[r²SCAN] WTa5As6 in Amm2, no. 38: average volume per atom = 17 A^3/atom
[r²SCAN] Cd3Mg2S3Te2 in Cm, no. 8, neutral tellurium vacancy (next to 1 Cd and 3 Mg), relative to the pure elements, supercell of 30 atoms: formation energy = 3.3 eV
[PET-OMAD-S (machine-learned potential)] Y2GeSb in Cmcm: average volume per atom = 25 A^3/atom
[r²SCAN+SOC] BaNiGa2 in R-3m, (11-20) surface, 4.1 Å film: density of states within about 0.2 eV of the Fermi energy = 0.820 states/eV per atom
[HSE06] Cu2SiSe3 in Imm2, no. 44, neutral argon in an interstitial position, 30-atom host supercell: density of states within about 0.4 eV of the Fermi energy = 0.020 states/eV per atom
[HISS] WSc in P4/nmm, no. 129, (101) face, 11.8 Å thick film (remark: doubtful: it includes the strain energy of another functional's geometry): surface energy per unit area = 2.3 J m-2
[rev-vdW-DF2] AuGaS2 in Cc, (010) surface, 8.4 Å film: ionization energy = 5.9 eV
[HSE06] Al2AgPd6 in Fmmm, no. 69: E_f = -0.7 eV per atom
[vdW-DF-cx] FeCaPN in P4/nmm, no. 129, (100) face, 3.6 Å thick film: work function Φ = 3.2 eV
[TASK] AlAgSe2 in R-3m, no. 166, (10-10) face, 4.3 Å thick film (remark: doubtful): work function Φ = 5.3 eV
[vdW-DF3-opt1] Au2ZrHfGe4 in P4mm, no. 99: density of states within about 0.4 eV of the Fermi energy = 0.431 states/eV per atom
[r²SCAN] Ta2WTiC4 in Cmmm, neutral C vacancy (next to 2 Ta, 2 Ti and 2 W), 32-atom cell: mean radial shift ⟨Δr⟩ of the defect's first neighbours (negative if inward) = 0.109 Å, maximum host-atom displacement = 0.128 Å
[revPBE0+SOC] CdPb2S2Se in P1, no. 1, substitutional tellurium on the selenium site, site fraction 1/5 (remark: doubtful: it relaxed to a cell whose proportions differ from the given one's by over 8%): calculated maximum gap around the Fermi energy = 2.177 eV, calculated energy separation between the highest filled and lowest empty states = 2.177 eV
[r²SCAN+D3(BJ)] ordered Ta0.75Nb0.25S2 in R-3m, no. 166: average volume per atom = 20 A^3/atom
[TASK] SnAuLa in F-43m, no. 216, (110) face, 4.9 Å thick film: calculated bandgap = 0.5 eV
[SevenNet-l3i5 (machine-learned potential)] PdTiMg in P4/nmm, no. 129, neutral palladium-on-titanium antisite, relative to the pure elements, supercell of 54 atoms (remark: doubtful: it relaxed to a cell whose proportions differ from the given one's by over 8%): formation energy = -0.6 eV